Computed values

Formula  Space group  Method  Result
GdGeZn  P6₃/mmc  DFT-r2SCAN  Gd 5d PDOS at EF (states/eV/Gd atom) 0.36; Gd 4f PDOS at EF (states/eV/Gd atom) 0.016; Zn 3d PDOS at EF (states/eV/Zn atom) 0.007; Ge 4s PDOS at EF (states/eV/Ge atom) 0.004; Ge 4p PDOS at EF (states/eV/Ge atom) 0.078
O₄PaPu  I4₁/amd  r2SCAN+U  Pu 5f orbital occupancy per atom 5.2; VBM-referenced center of mass of the occupied Pu 5f partial DOS -0.80 eV; O 2p orbital occupancy per atom 4.6; VBM-referenced center of mass of the occupied O 2p partial DOS -4.54 eV
Ge₂PtSrZn  I4̄m2  DFT-r2SCAN  Vzz(Sr) -0.62 ×10²¹ V/m²; η of the EFG at Sr 0.00; magnitude of the Sr quadrupole coupling constant 4.58 MHz; highest NQR transition frequency for Sr 0.763 MHz; Vzz(Zn) -1.06 ×10²¹ V/m²; η of the EFG at Zn 0.00
IrPt₂Sc  P4/mmm  DFT-r2SCAN  distance between nearest platinum atoms 2.78 Å; Sc–Ir nearest-neighbor distance 2.78 Å